DFT results

## Zr₄InBi in Cmmm, No. 65, (100) in-plane biaxial strain of +3%
WC results
calculated VBM–CBM gap: 0.00 eV

## AuRhO2 in R-3m, +1.8% shear strain between [1-100] and [0001]
SCAN0 results
calculated VBM–CBM gap: 2.57 eV

## PtSeO₄ in Cmcm, No. 63, with the lattice vectors of NiSeO₄
HSE06 results
calculated VBM–CBM gap: 0.91 eV

## Al₄S₄SeTe in C2/m, No. 12
LDA results
calculated VBM–CBM gap: 0.49 eV

## Cs₂LiAgBr₂Cl₂ in Pmm2, No. 25
HSE06 results
calculated VBM–CBM gap: 3.85 eV

## Mg₃Zn₂STe₄ in R3m, No. 160, with the lattice vectors of Cd₃Zn₂STe₄
HSE06 results
calculated VBM–CBM gap: 1.62 eV

## TlSeS in P2₁/c, No. 14, under 1.5 GPa pressure
PBEsol+D3 results
calculated VBM–CBM gap: 0.37 eV

## AlB₄N₅ in I-4m2, No. 119, (100) in-plane biaxial strain of -0.5%
LDA results
calculated VBM–CBM gap: 3.15 eV

## Al₂ClBr₅ in Pm, No. 6
r2SCANh results
calculated VBM–CBM gap: 5.13 eV

## MgZn₄Se₄Te in Imm2, No. 44, (001) in-plane biaxial strain of -1.2%
HSE06 results
calculated VBM–CBM gap: 2.20 eV

## PdNi in Cmcm, spins ferromagnetic
r2SCAN results
calculated VBM–CBM gap: 0.00 eV

## SrSiV2O8 in P-3m1
HSE06 results
remark: doubtful: the cell's symmetry or starting geometry may have kept it from a lower structure
calculated VBM–CBM gap: 4.47 eV

## Hg₃Sn₃Se₄Te₂ in C2/m, No. 12
HSE06 results
calculated VBM–CBM gap: 0.00 eV

## Ag₇Cu in C2/m, No. 12
HSE06 results
calculated VBM–CBM gap: 0.00 eV

## Ca₄Zn₂As₂BiSb in Cm, No. 8
PBEsol results
calculated VBM–CBM gap: 0.32 eV

## TlCrF₆ in R-3, No. 148
SOGGA11-X results
calculated VBM–CBM gap: 6.13 eV